Relaxed structures from a DFT study of these cases:
- solid Y(C11H21Si2)3 (C11H21Si2 has SMILES C[Si](C)(C)c1cc[c-]([Si](C)(C)C)c1); molecular crystal
- gaseous Y(C11H21Si2)3 (C11H21Si2 has SMILES C[Si](C)(C)c1cc[c-]([Si](C)(C)C)c1)

They can include metastable forms, forms that only their symmetry keeps from distorting, and reference structures, such as a clean host or a free molecule. Many lattices were held, and may come from another functional.

The crystal (Y(C11H21Si2)3), relaxed in rev-vdW-DF2 with the lattice free:
{"group": "P2_1/c", "cell": {"a": 17.251, "b": 13.511, "c": 18.808, "beta": 112.18}, "sites": [["C", "4e", 0.001, 0.5751, 0.7743], ["C", "4e", 0.0375, 0.6173, 0.323], ["C", "4e", 0.0572, 0.5734, 0.5843], ["C", "4e", 0.0681, 0.1918, 0.5616], ["C", "4e", 0.0878, 0.6094, 0.1836], ["C", "4e", 0.0894, 0.5854, 0.1097], ["C", "4e", 0.0934, 0.1144, 0.3434], ["C", "4e", 0.1249, 0.705, 0.2021], ["C", "4e", 0.1271, 0.6637, 0.0853], ["C", "4e", 0.1509, 0.7397, 0.1431], ["C", "4e", 0.1854, 0.2382, 0.2214], ["C", "4e", 0.2147, 0.6136, 0.5517], ["C", "4e", 0.2159, 0.6453, 0.9321], ["C", "4e", 0.2174, 0.0932, 0.8915], ["C", "4e", 0.2236, 0.1908, 0.0793], ["C", "4e", 0.2268, 0.5555, 0.7153], ["C", "4e", 0.2293, 0.0311, 0.5716], ["C", "4e", 0.2442, 0.0975, 0.6342], ["C", "4e", 0.2859, 0.6351, 0.3458], ["C", "4e", 0.3011, 0.5284, 0.0828], ["C", "4e", 0.3202, 0.7106, 0.315], ["C", "4e", 0.3291, 0.0794, 0.6854], ["C", "4e", 0.3343, 0.5463, 0.3529], ["C", "4e", 0.3564, 0.0006, 0.4492], ["C", "4e", 0.3633, 0.0036, 0.6546], ["C", "4e", 0.3859, 0.0262, 0.0162], ["C", "4e", 0.3869, 0.1727, 0.8927], ["C", "4e", 0.3909, 0.6718, 0.3013], ["C", "4e", 0.3988, 0.5714, 0.3264], ["C", "4e", 0.3993, 0.6953, 0.036], ["C", "4e", 0.4418, 0.6442, 0.7279], ["C", "4e", 0.4522, 0.1647, 0.2402], ["C", "4e", 0.4596, 0.2108, 0.6054], ["H", "4e", 0.01, 0.6084, 0.8304], ["H", "4e", 0.0103, 0.0981, 0.1537], ["H", "4e", 0.0195, 0.6124, 0.531], ["H", "4e", 0.0251, 0.5818, 0.6246], ["H", "4e", 0.0323, 0.2393, 0.0577], ["H", "4e", 0.0371, 0.1336, 0.5823], ["H", "4e", 0.0417, 0.6987, 0.322], ["H", "4e", 0.0529, 0.1116, 0.7696], ["H", "4e", 0.0569, 0.5932, 0.7619], ["H", "4e", 0.0579, 0.0058, 0.0705], ["H", "4e", 0.0613, 0.1723, 0.5026], ["H", "4e", 0.0641, 0.5181, 0.0772], ["H", "4e", 0.0919, 0.196, 0.3448], ["H", "4e", 0.0979, 0.5884, 0.3633], ["H", "4e", 0.1068, 0.088, 0.4024], ["H", "4e", 0.1319, 0.7461, 0.2541], ["H", "4e", 0.1358, 0.6669, 0.0309], ["H", "4e", 0.146, 0.0919, 0.3272], ["H", "4e", 0.1474, 0.1702, 0.2114], ["H", "4e", 0.1601, 0.2097, 0.7521], ["H", "4e", 0.165, 0.5905, 0.9193], ["H", "4e", 0.17, 0.6371, 0.4948], ["H", "4e", 0.1705, 0.0263, 0.5219], ["H", "4e", 0.1805, 0.0839, 0.8298], ["H", "4e", 0.1808, 0.1268, 0.0608], ["H", "4e", 0.1905, 0.0438, 0.9228], ["H", "4e", 0.1965, 0.7134, 0.953], ["H", "4e", 0.1992, 0.5637, 0.7593], ["H", "4e", 0.2091, 0.17, 0.9071], ["H", "4e", 0.2224, 0.6635, 0.8775], ["H", "4e", 0.2251, 0.024, 0.2014], ["H", "4e", 0.2308, 0.2218, 0.0279], ["H", "4e", 0.2311, 0.5358, 0.5469], ["H", "4e", 0.2321, 0.6426, 0.3625], ["H", "4e", 0.2495, 0.2185, 0.2599], ["H", "4e", 0.272, 0.6581, 0.5652], ["H", "4e", 0.2853, 0.1635, 0.1179], ["H", "4e", 0.293, 0.5774, 0.7411], ["H", "4e", 0.2973, 0.7136, 0.8036], ["H", "4e", 0.3104, 0.0607, 0.4266], ["H", "4e", 0.3575, 0.1995, 0.8333], ["H", "4e", 0.362, 0.1186, 0.739], ["H", "4e", 0.367, 0.5336, 0.9002], ["H", "4e", 0.3682, 0.5495, 0.5259], ["H", "4e", 0.3704, 0.0765, 0.0551], ["H", "4e", 0.3858, 0.6613, 0.6766], ["H", "4e", 0.387, 0.2348, 0.9308], ["H", "4e", 0.387, 0.7478, 0.0753], ["H", "4e", 0.3937, 0.2041, 0.2327], ["H", "4e", 0.4003, 0.1747, 0.5994], ["H", "4e", 0.4007, 0.7378, 0.9864], ["H", "4e", 0.4158, 0.0343, 0.4873], ["H", "4e", 0.4263, 0.5815, 0.7577], ["H", "4e", 0.427, 0.5247, 0.1802], ["H", "4e", 0.435, 0.0952, 0.2072], ["H", "4e", 0.4462, 0.2261, 0.0654], ["H", "4e", 0.4477, 0.5209, 0.3253], ["H", "4e", 0.4529, 0.1548, 0.9038], ["H", "4e", 0.4544, 0.0279, 0.0325], ["H", "4e", 0.4624, 0.6642, 0.0661], ["H", "4e", 0.4825, 0.1459, 0.3016], ["H", "4e", 0.4908, 0.6188, 0.7079], ["H", "4e", 0.4974, 0.1573, 0.5878], ["Si", "4e", 0.0104, 0.5637, 0.2241], ["Si", "4e", 0.166, 0.627, 0.6254], ["Si", "4e", 0.1804, 0.2121, 0.6264], ["Si", "4e", 0.3182, 0.5946, 0.002], ["Si", "4e", 0.3306, 0.0631, 0.9124], ["Si", "4e", 0.4794, 0.7454, 0.2936], ["Y", "4e", 0.2518, 0.5829, 0.2006]]}

A free molecule (33 C, 63 H, 6 Si and 1 Y atoms), relaxed in rev-vdW-DF2:
103
pbc="F F F"
H -1.884 -2.459 -4.997
H -1.306 -1.024 -4.123
H -2.996 -1.552 -3.953
H -0.022 -4.606 -3.838
H 0.431 -4.559 -2.122
H 0.937 -3.247 -3.218
H -2.996 -4.9 -3.346
H -3.819 -3.842 -2.17
H -2.619 -5.027 -1.608
H -2.423 -4.561 4.184
H -2.316 -4.845 2.427
H -3.419 -3.603 3.058
H 0.595 -4.255 4.183
H 1.439 -2.964 3.303
H 0.775 -4.363 2.42
H -1.076 -2.004 5.424
H -2.339 -1.178 4.491
H -0.646 -0.653 4.352
H 2.262 -0.39 -5.408
H 0.887 -0.618 -4.305
H 2.201 -1.815 -4.353
H 5.16 -0.166 -4.186
H 5.352 0.218 -2.455
H 4.832 -1.408 -2.949
H 3.376 2.28 -4.398
H 3.386 2.641 -2.659
H 1.84 2.438 -3.523
H 3.991 2.629 3.621
H 2.333 2.717 2.993
H 3.72 2.845 1.879
H 3.075 0.053 5.013
H 2.856 -1.452 4.099
H 1.545 -0.253 4.162
H 5.743 0.169 3.341
H 5.661 0.412 1.576
H 5.241 -1.168 2.273
H -1.587 2.17 -5.227
H -0.559 1.077 -4.273
H -0.171 2.81 -4.371
H -4.271 1.807 -3.802
H -4.331 1.638 -2.035
H -3.526 0.395 -3.026
H -3.011 4.57 -3.774
H -1.601 4.898 -2.733
H -3.181 4.545 -1.998
H -2.887 4.711 2.051
H -1.221 5.123 2.517
H -2.463 4.886 3.775
H -3.986 1.811 2.507
H -3.676 2.151 4.222
H -3.033 0.668 3.487
H 0.459 3.181 4.088
H 0.084 1.446 4.191
H -0.803 2.611 5.198
H -3.057 -0.597 -1.081
H -2.851 -0.478 1.582
H 1.846 -2.353 -1.38
H 2.051 -2.235 1.283
H 0.904 2.776 -1.527
H 1.102 2.889 1.137
H 0.033 -3.409 0.149
H 2.93 1.725 -0.3
H -2.966 1.687 0.148
C -1.957 -1.907 -4.046
C 0.116 -3.936 -2.974
C -2.858 -4.321 -2.419
C -2.43 -4.068 3.199
C 0.593 -3.664 3.252
C -1.297 -1.533 4.452
C 1.976 -0.738 -4.402
C 4.737 -0.335 -3.182
C 2.87 2.063 -3.443
C 3.342 2.335 2.78
C 2.636 -0.373 4.095
C 5.172 -0.08 2.432
C -0.998 2.086 -4.299
C -3.696 1.476 -2.921
C -2.511 4.285 -2.834
C -2.1 4.522 2.8
C -3.229 1.734 3.304
C -0.359 2.452 4.201
C -2.355 -1.168 -0.474
C -2.248 -1.106 0.928
C 2.085 -1.461 -0.803
C 2.193 -1.399 0.6
C 0.108 2.539 -0.823
C 0.212 2.599 0.58
C -0.739 -2.64 0.174
C 2.653 0.672 -0.233
C -1.916 1.97 0.058
C -1.403 -2.122 -0.975
C -1.224 -2.018 1.361
C 2.36 -0.16 -1.351
C 2.539 -0.058 0.985
C -1.225 2.132 -1.177
C -1.051 2.231 1.159
Si -1.495 -3.032 -2.608
Si -1.059 -2.781 3.062
Si 2.936 0.214 -3.092
Si 3.372 0.463 2.578
Si -2.088 2.448 -2.807
Si -1.666 2.688 2.867
Y -0.001 0.001 0

A free molecule (33 C, 63 H, 6 Si and 1 Y atoms), relaxed in rev-vdW-DF2:
103
pbc="F F F"
H -1.726 -2.583 -4.983
H -1.235 -1.114 -4.11
H -2.899 -1.725 -3.964
H 0.194 -4.647 -3.783
H 0.624 -4.57 -2.062
H 1.094 -3.248 -3.162
H -2.775 -5.05 -3.314
H -3.648 -4.009 -2.158
H -2.412 -5.143 -1.57
H 0.73 -4.167 4.248
H 1.529 -2.859 3.352
H 0.927 -4.298 2.488
H -1.03 -1.96 5.438
H -2.335 -1.22 4.49
H -0.671 -0.61 4.34
H -3.298 -3.696 3.082
H -2.271 -4.599 4.227
H -2.142 -4.901 2.474
H 2.312 -0.377 -5.384
H 0.944 -0.65 -4.283
H 2.31 -1.788 -4.308
H 5.195 -0.016 -4.147
H 5.359 0.401 -2.42
H 4.908 -1.252 -2.894
H 3.296 2.738 -2.677
H 1.766 2.458 -3.548
H 3.314 2.349 -4.409
H 3.008 0.245 5.037
H 2.874 -1.283 4.146
H 1.508 -0.145 4.167
H 5.698 0.435 3.394
H 5.629 0.642 1.624
H 5.258 -0.939 2.346
H 3.85 2.828 3.622
H 2.201 2.847 2.966
H 3.6 3.01 1.873
H -1.63 2.026 -5.264
H -0.555 1.007 -4.282
H -0.258 2.756 -4.408
H -4.312 1.579 -3.854
H -4.375 1.424 -2.086
H -3.512 0.207 -3.061
H -3.175 4.39 -3.851
H -1.785 4.792 -2.808
H -3.352 4.38 -2.076
H -3.082 4.622 1.968
H -1.436 5.105 2.432
H -2.672 4.84 3.69
H -3.776 2.058 4.177
H -3.077 0.596 3.453
H -4.072 1.696 2.464
H 0.307 3.261 4.046
H 0.009 1.512 4.168
H -0.934 2.649 5.156
H -3.019 -0.73 -1.097
H -2.842 -0.571 1.566
H 1.95 -2.295 -1.335
H 2.128 -2.136 1.328
H 0.803 2.787 -1.562
H 0.981 2.946 1.101
H 0.168 -3.404 0.192
H 2.862 1.836 -0.301
H -3.03 1.569 0.109
C -1.842 -2.028 -4.037
C 0.296 -3.965 -2.923
C -2.668 -4.455 -2.392
C 0.711 -3.593 3.307
C -1.275 -1.521 4.457
C -2.292 -4.119 3.235
C 2.038 -0.723 -4.374
C 4.772 -0.188 -3.143
C 2.81 2.127 -3.454
C 2.605 -0.216 4.12
C 5.147 0.148 2.483
C 3.226 2.499 2.775
C -1.046 1.99 -4.33
C -3.729 1.28 -2.967
C -2.668 4.139 -2.905
C -2.292 4.475 2.722
C -3.314 1.652 3.262
C -0.479 2.498 4.164
C -2.302 -1.267 -0.478
C -2.209 -1.183 0.925
C 2.149 -1.388 -0.767
C 2.243 -1.304 0.635
C 0.013 2.529 -0.859
C 0.106 2.613 0.544
C -0.635 -2.665 0.202
C 2.627 0.773 -0.222
C -1.992 1.892 0.02
C -1.309 -2.189 -0.959
C -1.153 -2.049 1.377
C 2.376 -0.084 -1.331
C 2.532 0.055 1.005
C -1.301 2.064 -1.214
C -1.145 2.203 1.122
Si -1.352 -3.119 -2.583
Si -0.973 -2.78 3.09
Si 2.949 0.288 -3.073
Si 3.328 0.627 2.6
Si -2.166 2.322 -2.853
Si -1.787 2.661 2.819
Y 0 0 0
